{"formula": "SrNiSeO6", "sg": "P312", "xc": "SG4", "remark": "doubtful", "static dielectric constant ε0": 11.3}
{"formula": "BaSiP2O8", "sg": "C2/m", "case": "[010] axis strained uniaxially by -3%", "xc": "r2SCAN", "static dielectric constant ε0": 7.7}
{"formula": "SrLa2SnO6", "sg": "R3", "xc": "PBEsol", "static dielectric constant ε0": 18.0}
{"formula": "HfZrO4", "sg": "Pc", "xc": "PBEsol", "static dielectric constant ε0": 19.4, "experiment": "Hf0.5Zr0.5O2 (alloy, mixed orthorhombic/tetragonal): static permittivity 36 (298 K, 10 nm ALD film, oxygen-rich (10 s ozone dose), 1 kHz, zero bias, small-signal capacitance)"}